Ca2NiPtN (P4/mmm) | optB88-vdW | volume: 17 Å³/atom
LaNiAl2 (Cmcm) | HISS | calculated band gap: 0.0 eV